Computed values

[GLLB-SC] diamond (C): hole mass (harmonic mean over directions) = 0.339 m_e [expt.: hole mass = 1.1 m_e (diamond, single crystal, 1e+16 carriers per cm³, 300 K, type IIb, p-type, optical)]